Simulation summary

Formula  Space group  Case  Theory  Remark  Near-Fermi-level density of states (DOS, window half-width ≈ 0.2 eV) [states/eV per atom]
PbGaTi6  P-6m2  +1% uniaxial deformation along [11-20]  DFT (PBEsol)  doubtful  0.890
TiTaSi4  F222  -  MS2  -  0.250